Simulation summary

When AgAuLi$_6$O$_2$ [P-6m2, No. 187] is calculated with r²SCAN50, the theoretical smallest direct gap is 2.780 eV.
When Cu$_4$Ir$_3$Pt [P4/mmm, No. 123] is calculated with PET-OMAD-S (machine-learned potential), the bulk modulus is 225 GPa.
We ran r2SCAN on Pd2P [Fm-3m] and found that its volume is 15 Å³/atom.
When AuNaP$_2$ [Cm, No. 8] is calculated with MACE-MPA-0 (machine-learned potential), the shear modulus (Hill average) is 15.46 GPa, the Young's modulus (Hill average) is 40.83 GPa, the Poisson's ratio (Hill average) is 0.321, the longitudinal speed of sound in a polycrystal is 3.435 km/s, the transverse speed of sound in a polycrystal is 1.765 km/s and the elastic Debye temperature is 205.2 K.
We ran PBEsol on Cd$_2$Mg$_4$S$_3$Se$_3$ [P3m1, No. 156] and found that its lowest optical phonon at the zone centre (negative if imaginary) is 24.78 cm⁻¹.
When In$_3$S$_2$Sb [Immm, No. 71] (at 0.5 GPa) is calculated with SevenNet-0 (machine-learned potential) (remark: doubtful: it relaxed to a cell whose proportions differ from the given one's by over 8%), the volume is 25 Å³/atom.
We ran LDA on NiPdSnZr [F-43m, No. 216] and found that its density of states within about 0.2 eV of the Fermi level is 0.526 states/eV per atom and its mean Fermi velocity is 4.149 10⁵ m/s.
We ran B3LYP on 3R-MoS$_2$ (-1.5% uniaxial strain along [11-20]) and found that its theoretical smallest direct gap is 2.728 eV.
When ordered YZnAl$_2$Si$_{0.5}$Ge$_{0.5}$ [Amm2, No. 38] is calculated with PBEsol, the energy of formation is -0.4 eV/atom.
We ran LDA on Sn2TeSe5S [Cm] and found that its energy of formation is -0.2 eV/atom.
We ran PBEsol+D3 on Ca$_2$O$_2$SeTeZn$_2$ [P3m1, No. 156] and found that its theoretical smallest direct gap is 0.620 eV.
When SnGe [F-43m] is calculated with PET-OMAD-S (machine-learned potential), the volume is 29 Å³/atom.